First-principles data

Formula, Space group, Case, Theory, Remark, Result
Sn2TiS2Te4, C2/m, -, r2SCAN+D3(BJ), -, density of states within about 0.4 eV of the Fermi energy 0.332 states/eV per atom
ZnAu3Ba4, Pmm2, "Ga_Zn defect, 1/4 substitution", HSE06, -, substitutional energy -0.33 eV
Fe3Ge, Fm-3m, "Pt substituting for Ge, 1 in 8", v2-sregTM, -, density of states within about 0.4 eV of the Fermi energy 0.879 states/eV per atom; spin polarisation near the Fermi level -39.93 %; max. atomic spin moment m_s 2.529 μB
ReMo2TaSe8, Pmm2, -, r2SCAN+D3(BJ), -, Poisson's ratio from the Hill-averaged bulk and shear moduli 0.218
Cu3AsS4, I-42m, "Bi substituting for As, 1 in 4", PET-OMAD-S (machine-learned potential), -, substitutional energy 0.17 eV
(101)-oriented Zn4Ir2Ca surface, I4/mmm, 12.3 Å thick film, r2SCAN, -, average nearest-neighbor distance ⟨d_NN⟩ 2.540 Å; film thickness measured between the outermost atomic centers 10.94 Å; minimum interatomic distance 2.460 Å
BiAg3O4, P-43n, -, r2SCAN, -, V/N 14.4 A^3/atom
HfMnIrRh, F-43m, "(110) surface, 8.9 Å film", LDA, -, net magnetization 1.06 μB/atom
YCaS2, P63/mmc, "Zr_Ca defect, 1/8 substitution", HISS, "doubtful: the average over energy may be far from the value at the Fermi level itself, and can even change the other way", density of states within about 0.4 eV of the Fermi energy 0.296 states/eV per atom
(110)-oriented LaK2O6At surface, Fm-3m, 6.1 Å thick film, PBEsol, -, γ_surf 0.86 J/m^2
(010)-oriented AlAu4Pd surface, Amm2, 8.0 Å thick film, HSE06, -, computed bandgap energy 0.00 eV
(11-20)-oriented KClF2 surface, R-3m, 10.8 Å thick film, SCAN+rVV10, -, CBM depth below vacuum 2.81 eV